Computed values

Q: What does r2SCAN+SOC give for TlSrInF₆ (space group Imma, #74)?
A: The valence spin splitting is 0.00 meV, the valence spin splitting coefficient α is 0.00 eV Å, the conduction spin splitting is 0.00 meV and the conduction spin splitting coefficient α is 0.00 eV Å.

Q: What does r2SCAN+SOC give for C₃H₅BrN₂O (space group P2₁/c, #14)?
A: The valence spin splitting is 0.00 meV, the valence spin splitting coefficient α is 0.00 eV Å, the conduction spin splitting is 0.00 meV and the conduction spin splitting coefficient α is 0.00 eV Å.

Q: What does r2SCAN+SOC give for NaBaZrF₇ (space group Pnma, #62)?
A: The valence spin splitting is 0.00 meV, the valence spin splitting coefficient α is 0.00 eV Å, the conduction spin splitting is 0.00 meV and the conduction spin splitting coefficient α is 0.00 eV Å.

Task: estimate the r2SCAN+SOC result for Bi₂ZnO₄ (space group C2/m, #12).
Answer: valence spin splitting 0.00 meV, valence spin splitting coefficient α 0.00 eV Å, conduction spin splitting 0.00 meV and conduction spin splitting coefficient α 0.00 eV Å

Task: estimate the r2SCAN+SOC result for KAg3Cl4 (space group I-42m).
Answer: valence spin splitting 0.00 meV and conduction spin splitting 0.00 meV

Task: estimate the r2SCAN+SOC result for C₈H₁₄F₃PS (space group P1̄, #2).
Answer: valence spin splitting 0.00 meV, valence spin splitting coefficient α 0.00 eV Å, conduction spin splitting 0.00 meV and conduction spin splitting coefficient α 0.00 eV Å

Task: estimate the r2SCAN+SOC result for Ba3CaGe2 (space group Ibam).
Answer: valence spin splitting 0.00 meV, valence spin splitting coefficient α 0.00 eV Å, conduction spin splitting 0.00 meV and conduction spin splitting coefficient α 0.00 eV Å

Task: estimate the r2SCAN+SOC result for PbGe₂O₆ (space group P3̄1m, #162).
Answer: valence spin splitting 0.00 meV, valence spin splitting coefficient α 0.00 eV Å, conduction spin splitting 0.00 meV and conduction spin splitting coefficient α 0.00 eV Å